DFT results

Cu at the Σ3 (111)[1-10] symmetric tilt grain boundary in fcc Al (one solute atom per 0.83 nm²) was studied in r²SCAN (remark: not checked against measurements), where its surface segregation energy from a substitutional site in bulk Al, solute at its most stable site on either fracture surface (negative if bound) equals 0.05 eV.